[r2SCAN+rVV10] TiN(100) (clean surface), full inhibitor layer of trimethylamine (bound by NMe3 → C3H8N* + ½ H2), inhibitor coverage 2.8 nm⁻² (molecules), 1.78 nm² cell (remark: its electronic state is in doubt; this layer may not form): mean length of the C-Ti bonds to the surface = 2.23 Å, mean length of the N-Ti bonds to the surface = 2.36 Å, mean Bader charge of a molecule's largest adsorbed fragment = -0.55 e, change in the cell's dipole moment from the uninhibited surface (positive if its positive end points outward) = 0.14 e Å